Within WC, CoRh3As4P4 [P1] (remark: doubtful) is found to have a me* of 1.05 m0.

Within SCAN, InGaSSe [Pmn21] is found to have a me* of 0.23 m0.

A sheet of LaH2I [P-3m1] (1 layer) was studied in r2SCAN+D3(BJ)+SOC, where its me* equals 1.36 m0.

Be₂ZnHgS₄ [Pm] was studied in v2-sregTM, where its me* equals 0.30 m0.

Bi₂S₂Se [R3̄m] was studied in PBEsol+D3(BJ), where its me* equals 0.20 m0.

Rb₃Na₂AuSb₂ [R3̄m] was studied in hybrid DFT (HSE06), where its me* equals 0.18 m0.

CsRb₄I₅ [Immm] was studied in DFT-PBEsol, where its me* equals 0.33 m0.

BeTe [F-43m] was studied in r2SCAN+rVV10, where its me* equals 0.35 m0.

Rb₈SeSTe₂ [P2/m] was studied in DFT-PBEsol, where its me* equals 0.31 m0.

Cd₈SeSTe₆ [Pm] was studied in DFT-PBEsol (remark: doubtful: the gap is so narrow that the bands may be inverted), where its me* equals 0.05 m0.

Within DFT-PBEsol, MgLaCuAs₂ [P3m1] is found to have a me* of 0.44 m0.

Within DFT-PBEsol, BiSbO₃ [P2₁] (remark: doubtful) is found to have a me* of 0.64 m0.

Within MS-B86bl, a sheet of ZrTeS4 [C2/m] (5 layers) (remark: doubtful) is found to have a me* of 0.24 m0.

Within DFT (r2SCAN), RbTiSe₂ [C2/c] (remark: doubtful) is found to have a me* of 1.88 m0.

A two-dimensional (2D) nanosheet of MgMn₂O₈ [P3̄m1] (thickness of 2 layers) was studied in HSEsol (remark: doubtful), where its me* equals 3.41 m0.

Within DFT (LDA), AlHfNbO₆ [P4₂nm] is found to have a me* of 1.13 m0.

A two-dimensional (2D) nanosheet of MgS₂C₂O₆F₆ [R3̄] (thickness of 2 layers) was studied in HSE06+D3, where its me* equals 0.94 m0.

Within vdW-DF, SnPb3F12 [P4/mmm] is found to have a me* of 0.48 m0.

A two-dimensional (2D) nanosheet of Al₂S₂Se [C2/m] (thickness of 2 layers) was studied in DFT (LDA) (remark: doubtful), where its me* equals 0.29 m0.

Within r2SCAN-L, CaAg₂GeS₄ [I222] is found to have a me* of 0.28 m0.

Within MS1, Zn₃S₂Te [Imm2] is found to have a me* of 0.15 m0.

Cu₃Sc₂AlSiSe₈ [P4̄] was studied in DFT (r2SCAN), where its me* equals 0.65 m0.

Within r2SCAN+rVV10, CoPSe [Pca21] is found to have a me* of 1.47 m0.

Within r2SCAN+rVV10, Ge₂BiSb₃Te₈ [Cm] (remark: doubtful) is found to have a me* of 0.34 m0.